DFT results

Ca<sub>2</sub>Rh<sub>6</sub>B in Fm-3m, neutral rhodium-site vacancy, 36-atom cell by r²SCAN → electronic DOS in a window of about ±0.4 eV centered on the Fermi energy 0.761 states/eV per atom